Formula & Symmetry & Method & First-neighbor distance r(Ge–Te) [angstrom] & First-neighbor distance r(Bi–Te) [angstrom] \\
\hline
BiGe$_4$Te$_5$ & Immm & r²SCAN+rVV10 & 2.91 & 3.01 \\